antimony pentoxide (Sb2O5) (space group No. 14) | r2SCAN meta-GGA | density 6.706 g/cm^3 | mean nearest-neighbour distance 1.939 Å | unit-cell parameter a 9.793 Å | b-axis length 4.848 Å | lattice parameter c 7.208 Å | β angle of the conventional unit cell 110.5 °; vs lab value: Sb2O5 (C2/c): density = 6.7 g/cm³
CdLiO2 (space group No. 166) | DFT (PBEsol) | density 5.850 g/cm^3 | mean nearest-neighbour distance 2.189 Å | unit-cell parameter a 3.189 Å | lattice parameter c 14.63 Å | average of the 6 shortest interatomic distances from the Li site 2.168 Å
rocksalt lanthanum arsenide, ε_biax = -3.6% in the (001) plane | DFT (PBE) | density 6.365 g/cm^3 | mean nearest-neighbour distance 2.985 Å | minimum distance from As to its nearest neighbors 2.985 Å | longest As–X distance (X = first-shell neighbor) 3.131 Å | relative change in the (001) interplanar spacing 1.117 %
elpasolite cesium sodium lanthanum chloride (space group No. 225) | DFT (PBEsol) | density 3.280 g/cm^3 | mean nearest-neighbour distance 2.946 Å | unit-cell parameter a 10.91 Å | average of the 6 shortest interatomic distances from the La site 2.736 Å; vs lab value: a = 10.992 Å (elpasolite (cubic K2NaAlF6 type), powder X-ray diffraction); Cs2NaLaCl6 (elpasolite, Fm-3m): density = 3.26 g/cm³ (single crystal, Ce-doped)